First-principles data

Ti6Al2N (space group P-3m1), neutral Al-on-Ti antisite, 27-atom cell, from the pure elements / optB88-vdW (remark: doubtful: it includes the strain energy of another functional's geometry) / energy of formation: 0.27 eV
Ca2Ir3PdGe4 (space group P-4m2), neutral Ir vacancy (4-fold site), 30-atom cell, from the pure elements / PBEsol / energy of formation: 1.33 eV
La3Cu4P4 (space group Immm), neutral C interstitial, 33-atom cell, from the pure elements / PBEsol / energy of formation: 2.50 eV
CaPt<sub>2</sub>GeSi (space group P4/nmm, tetragonal), neutral Pt self-interstitial, 30-atom cell, from the pure elements / r2SCAN / energy of formation: 0.95 eV
Hf<sub>2</sub>Ni<sub>9</sub>Al (space group P4/mmm, tetragonal), neutral Ni vacancy (site 4 of 4), 48-atom cell, from the pure elements / r2SCAN+rVV10 / energy of formation: 1.78 eV
Co<sub>3</sub>NiSi<sub>8</sub> (space group C2/m, monoclinic), neutral antisite Co on the Si sublattice (site 4 of 4), 36-atom cell, from the pure elements / PBEsol / energy of formation: 1.28 eV
Ti<sub>2</sub>FePt<sub>2</sub>CuAl<sub>2</sub> (space group P-4m2, tetragonal), neutral antisite Cu on the Fe sublattice, 32-atom cell, from the pure elements / PBEsol / energy of formation: 0.10 eV
Pt4InP (space group P4/mmm), neutral Pt vacancy, 24-atom cell, from the pure elements / PBEsol / energy of formation: 1.21 eV
Ba<sub>2</sub>ZrSnO<sub>6</sub> (space group P4/mmm, tetragonal), neutral Ba vacancy, 30-atom cell, from the pure elements / MACE-MPA-0 (machine-learned potential) / energy of formation: 7.90 eV
BaAu2GeSn (space group P4/nmm), neutral Ge vacancy, 30-atom cell, from the pure elements / PET-OMAD-S (machine-learned potential) / energy of formation: 1.35 eV
La2SeSTe4, neutral vacant Se site in a sheet, 32-atom cell, from the pure elements / r2SCAN+SOC (remark: doubtful: it includes the strain energy of another functional's geometry) / energy of formation: 4.15 eV
ZrCd (space group P4/nmm), neutral Cd vacancy, 36-atom cell, Cd-rich / HSE06 (remark: doubtful: it includes the strain energy of another functional's geometry) / energy of formation: 1.33 eV
RhPd<sub>7</sub> (space group Fm-3m, cubic), neutral B in an interstitial position, 32-atom cell, Rh-rich / AM05 (remark: doubtful: it includes the strain energy of another functional's geometry) / energy of formation: -1.29 eV
bismuth sodium titanate (space group P4mm, tetragonal), neutral O self-interstitial, 30-atom cell, from the pure elements / TPSS (remark: doubtful: it includes the strain energy of another functional's geometry) / energy of formation: 0.82 eV
In5Ga3TeSe7 (space group Pm), neutral Se vacancy (site 3 of 7), 32-atom cell, from the pure elements / HSE06+D3(BJ) (remark: doubtful: it includes the strain energy of another functional's geometry) / energy of formation: 2.85 eV
Ga<sub>7</sub>AlP<sub>8</sub> (space group Pm, monoclinic), neutral Ga vacancy (site 1 of 5), 32-atom cell, from the pure elements / PET-OMat-S+D3(BJ) (machine-learned potential) / energy of formation: 4.51 eV
TaV<sub>5</sub>C<sub>6</sub> (space group C2/m, monoclinic), neutral vanadium vacancy (site 3 of 3), 36-atom cell, from the pure elements / PBEsol / energy of formation: 4.98 eV
V4InAlC2 (space group P-6m2), neutral Al-on-V antisite (site 2 of 2), 32-atom cell, from the pure elements / LDA (remark: doubtful: it includes the strain energy of another functional's geometry) / energy of formation: 1.31 eV
InGa7Se4S4 (space group Pm), neutral S vacancy (site 2 of 4), 32-atom cell, from the pure elements / rVV10 / energy of formation: 3.01 eV
TiNbMo2 (space group Fm-3m), neutral Mo vacancy, 32-atom cell, from the pure elements / PBEsol / energy of formation: 2.56 eV
RuAg2Zn5 (space group Fmmm), neutral Ag vacancy, 32-atom cell, from the pure elements / r2SCAN-L (remark: doubtful: it includes the strain energy of another functional's geometry) / energy of formation: 0.24 eV
BaRh6Ge4 (space group P-6m2), neutral B interstitial, 33-atom cell, from the pure elements / PBEsol / energy of formation: 0.75 eV
CaMgTaN<sub>3</sub> (space group P2<sub>1</sub>/m, monoclinic), neutral N vacancy (next to 3 Ca and 3 Ta), 24-atom cell, from the pure elements / PBEsol / energy of formation: 3.60 eV
FeCo2PtNi4 (space group P4mm), neutral Pt-on-Ni antisite (next to 4 Co, 4 Ni and 4 Pt), 32-atom cell, from the pure elements / PET-OMat-S (machine-learned potential) / energy of formation: 0.18 eV
Rh<sub>6</sub>CuAl<sub>5</sub> (space group C2/m, monoclinic), neutral antisite Rh on the Al sublattice (site 1 of 3), 36-atom cell, from the pure elements / r2SCAN / energy of formation: 3.43 eV
CsCaN<sub>3</sub>O<sub>6</sub> (space group R3, rhombohedral), neutral Cs self-interstitial, 44-atom cell, from the pure elements / PBEsol / energy of formation: 1.49 eV
Sr<sub>2</sub>Pd<sub>3</sub>AuGa<sub>4</sub> (space group P-4m2, tetragonal), neutral Au self-interstitial, 30-atom cell, from the pure elements / r2SCAN+rVV10 (remark: doubtful: it includes the strain energy of another functional's geometry) / energy of formation: 0.67 eV
Ca<sub>2</sub>AuCuP<sub>2</sub> (space group P-6m2, hexagonal), neutral P vacancy (next to 3 Cu), 24-atom cell, from the pure elements / PBEsol / energy of formation: 3.72 eV
Ag<sub>7</sub>Al (space group P-1, triclinic), neutral Ag vacancy (site 3 of 4), 24-atom cell, Ag-rich / LDA (remark: doubtful: it includes the strain energy of another functional's geometry) / energy of formation: 1.19 eV
RbK2IrH6 (space group Fm-3m), neutral Rb-on-K antisite, 30-atom cell, from the pure elements / BEEF-vdW (remark: doubtful: it includes the strain energy of another functional's geometry) / energy of formation: 0.08 eV
YAg<sub>9</sub>Bi<sub>2</sub> (space group C2/m, monoclinic), neutral Ag vacancy (site 1 of 3), 36-atom cell, from the pure elements / PBEsol / energy of formation: 0.35 eV
Sr2Cu3Se2O2 (space group I4/mmm), neutral Se vacancy, 36-atom cell, from the pure elements / PBEsol (remark: doubtful: a missing or small moment may come from starting with too little spin, or none) / energy of formation: 2.77 eV